TS3 for Si–Ge cleavage by HF in the SiGe cluster model Si(GeH<sub>3</sub>)F<sub>2</sub>-GeH<sub>3</sub> in aqueous solution (3 further explicit waters, etchant at 1 mol/L, associative path; at this point: 2 H transfers) was studied in ωB97M-V/SMD//B3LYP-D4, where its IAO-derived charge of the silicon center equals 1.69 e and its net atomic charge of the leaving Ge from IAO population analysis equals -0.35 e. the second intermediate in the aqueous cleavage of the Si-Si bond of Si(OSiH3)2(SiH3)-SiH3 (a cluster model of silicon under its native oxide) by F⁻ (3 further explicit waters, etchant at 1 mol/L, associative path; at this point: with the bond broken and a new group on the center) was studied in ωB97M-V/SMD//B3LYP-D4, where its IAO-derived charge of the silicon center equals 1.56 e, its net atomic charge of the leaving Si from IAO population analysis equals -0.27 e and its Wiberg bond index of the newly formed Si–F bond equals 0.61.